1. NiCuO4, 2D sheet, isotropic in-plane strain of +1%: DFT-PBEsol net magnetic moment μ 0.13 μB per atom
2. Mn3Co2IrGe6 (space group Cmmm): DFT-PBEsol net magnetic moment μ 0.44 μB per atom
3. ZrCrN2 (space group P4/mmm, no. 123): LDA (VWN) net magnetic moment μ 0.71 μB per atom
4. Co2V3AgO8 (space group P-1, no. 2): DFT (r2SCAN) net magnetic moment μ 0.14 μB per atom
5. ordered Ta0.5Nb0.5Co2 (space group F-43m, no. 216): SCAN net magnetic moment μ 1.00 μB per atom
6. AgMn5F12 (space group Cmmm, no. 65): DFT (r2SCAN) net magnetic moment μ 1.33 μB per atom
7. NiIrSr2O6 (space group I4/m, no. 87): optB88-vdW net magnetic moment μ 0.49 μB per atom
8. Sn2CoMn (space group Fm-3m, no. 225): DFT (LDA) (remark: not the ground state) net magnetic moment μ 0.59 μB per atom
9. NbTiO4 (space group Pc): DFT-PBEsol net magnetic moment μ 0.14 μB per atom
10. VMg4N4 (space group P-43m, no. 215), (110) plane strained biaxially by -2.4%: DFT-PBEsol net magnetic moment μ 0.11 μB per atom
11. NiCo2Fe (space group C2/m, no. 12): SCAN net magnetic moment μ 1.83 μB per atom
12. T′-Ni3La4O8, (100) plane strained biaxially by +1%: DFT-PBE (remark: doubtful) net magnetic moment μ 0.13 μB per atom
13. ReMoSe4 (space group P-6m2, no. 187): PBE+D3(BJ) net magnetic moment μ 0.04 μB per atom
14. Sr2CuWO6 (space group I4/m), +3% uniaxial strain along [100], other dimensions held: DFT-PBE net magnetic moment μ 0.10 μB per atom
15. Mn2Ir5AlB2 (space group P4/mbm): DFT-PBE net magnetic moment μ 0.00 μB per atom
16. SnHfIn2Cu2O8 (space group Imm2, no. 44): DFT (r2SCAN) net magnetic moment μ 0.02 μB per atom